DFT results

We ran r²SCAN on the Mn₃Co₄Ge(114) surface (I4/mmm, No. 139) (top layer Mn₃Co₄Ge, then Mn₃Co₄Ge) and found that its work function Φ is 4.43 eV. We ran r²SCAN on the Nb₅MoSn₂(001) surface (P4̄m2, No. 115) (top layer half a plane of Nb, then Nb₂Sn) and found that its work function Φ is 3.97 eV. We ran r²SCAN on the Sc₂NiIrAl₄(100) surface (Amm2, No. 38) (top layer half a plane of Al, then ScNi) and found that its work function Φ is 4.02 eV. When the Ni₅Sb₂(100) surface (C2/m, No. 12) (top layer NiSb, then NiSb, 2 Ni and 2 Ni) is calculated with r²SCAN, the work function Φ is 4.48 eV.